With r²SCAN on r²SCAN+rVV10 geometries, we obtain for a surface Mo atom (bonded to H and 10 Mo; level with the adsorbate-free surface's top heavy atom; one of 4 alike) beside reacted C2H4 (split into C2H2 (on Mo) and 2 × H (on Mo)) on pristine Mo(110) (surface coverage 0.89 nm⁻²) (remark: other products may be lower) a Q_Bader of Mo (ground state) of 0.11 e and a Bader charge on Mo in the core-hole state, including the charge of the hole of -0.32 e.